Simulation summary

amorphous-phase InGaZnO4, O vacancy (charge +1; the missing O was bonded to 3 In and 1 Ga; nearest metals In at 2.1 Å, In at 2.3 Å, Ga at 2.3 Å, In at 2.5 Å and Ga at 3.4 Å) by r2SCAN (remark: not checked against measurements; a learned potential made the glass; it may ionize in a larger cell; this form is never the stable one in HSE06) => standard deviation of the whole ESR pattern from In, Ga and H hyperfine splittings 181.5 mT, standard deviation of the whole ESR pattern from In, Ga and H hyperfine splittings (without the nucleus that adds most) 119.1 mT, participation ratio of the spin (as a share of a cell of about 170 atoms) 0.213